Within r2SCAN, vacancy-mediated migration of Pt in TiAl₃ (I4/mmm, tetragonal) (on Al's site, paired with a vacancy of Al, rich limits set by the pure elements or spontaneous vacancies, ignoring other compounds) (remark: this method missed its lab check; an upper bound; diffusion in real samples may be far faster) is found to have a Q with thermal equilibrium vacancies (Ti-rich limit) of 3.14 eV and a Q with thermal equilibrium vacancies (Al-rich limit) of 3.72 eV.
Within PBEsol on r2SCAN geometries, vacancy-mediated migration of La in Rh (Fm3̄m, cubic) (on Rh's site, paired with a vacancy of Rh) (remark: the same calculation in r2SCAN missed its lab check on differences between solutes) is found to have an activation energy of diffusion with equilibrium vacancies of 3.13 eV and an activation energy for diffusion with a frozen-in vacancy concentration of 0.96 eV.
Within r2SCAN, vacancy-mediated migration of Y in NiSi (Pnma, orthorhombic) (on Ni's site, paired with a vacancy of Ni, axes b < a < c, rich limits set by the pure elements or spontaneous vacancies, ignoring other compounds) (remark: this method missed its lab check; diffusion in real samples may be far faster) is found to have a Q with thermal equilibrium vacancies (Ni-rich limit) of 2.59 eV and a Q with thermal equilibrium vacancies (Si-rich limit) of 1.64 eV.
Within optB86b-vdW on r2SCAN geometries, vacancy-mediated migration of Ru in HfB₂ (P6/mmm, hexagonal) (on Hf's site, paired with a vacancy of Hf, rich limits set by the pure elements or spontaneous vacancies, ignoring other compounds) (remark: the same calculation in r2SCAN missed its lab check; may not be converged with the cell's size; a lower path may be missing; diffusion in real samples may be far faster) is found to have a Q with thermal equilibrium vacancies (Hf-rich limit) of 9.57 eV and a Q with thermal equilibrium vacancies (B-rich limit) of 6.44 eV.
Within PBEsol on r2SCAN geometries, vacancy-mediated migration of Nb in Mo (Im3̄m, cubic) (on Mo's site, paired with a vacancy of Mo) (remark: the same calculation in r2SCAN missed its lab check on differences between solutes) is found to have an activation energy of diffusion with equilibrium vacancies of 4.25 eV and an activation energy for diffusion with a frozen-in vacancy concentration of 1.27 eV.
Within r2SCAN, vacancy-assisted diffusion of substitutional Ni on Ta sites in Ta₄N₃ (I4/mmm, tetragonal) (an ordered alloy, rich limits set by the pure elements or spontaneous vacancies, ignoring other compounds) (remark: this method missed its lab check; diffusion in real samples may be far faster) is found to have a Q with thermal equilibrium vacancies (Ta-rich limit) of 4.29 eV and a Q with thermal equilibrium vacancies (N-rich limit) of 4.01 eV.
Within RPBE on r2SCAN geometries, vacancy-mediated migration of Pt in TiC (Fm3̄m, cubic) (on C's site, paired with a vacancy of C, rich limits set by the pure elements or spontaneous vacancies, ignoring other compounds) (remark: the same calculation in r2SCAN missed its lab check; diffusion in real samples may be far faster) is found to have a Q with thermal equilibrium vacancies (Ti-rich limit) of 2.27 eV and a Q with thermal equilibrium vacancies (C-rich limit) of 2.77 eV.
Within r2SCAN, vacancy-mediated migration of Rh in NiAl (Pm3̄m, cubic) (on Ni's site, paired with a vacancy of Ni, rich limits set by the pure elements or spontaneous vacancies, ignoring other compounds) (remark: this method missed its lab check; diffusion in real samples may be far faster) is found to have a Q with thermal equilibrium vacancies (Ni-rich limit) of 4.21 eV and a Q with thermal equilibrium vacancies (Al-rich limit) of 3.15 eV.